Simulation summary

formula  space group  case  functional  mean surface energy [J/m²]  mean tensile surface stress averaged over directions [N/m]
(0 0 1)-oriented Y5Ir3 surface  P4/ncc  Ir termination above 2 Y, 4 Y and 4 Ir and, on the other side, Ir termination above 4 Y and 4 Ir  DFT (r2SCAN)  1.42  1.1
(1 0 0)-oriented L10 iron platinum surface  P4/mmm  Fe termination above Pt and, on the other side, Pt termination above Fe  DFT (r2SCAN)  2.18  0.3
Nb2Be17  R-3m  (10-11) surface, ending in Be over 4 Be and, on the other side, ending in Be over 2 Be  DFT (r2SCAN)  2.69  1.7
(10-10)-oriented MgCo6P4 surface  P-6m2  Mg termination above 2 Co and, on the other side, Co termination above 2 P  DFT (r2SCAN)  2.03  2.7